SiO2(101) (α-cristobalite, 4.9 single silanols/nm²), reaction O-H* + Ge(OEt)4 → O-Ge(OEt)3* + EtOH (first ligand exchange), simulation cell of area 1.63 nm² / transition-state theory on HSE06-D3(BJ)//r2SCAN+rVV10 (remark: r2SCAN+rVV10 missed its lab check on barriers) / log10(k/s⁻¹) from the adsorbed state at 100 °C -0.1 / log10(k/s⁻¹) from the adsorbed state at 200 °C 2.5 / log10(k/s⁻¹) from the adsorbed state at 300 °C 4.1 / log10(k/s⁻¹) from the adsorbed state at 400 °C 5.3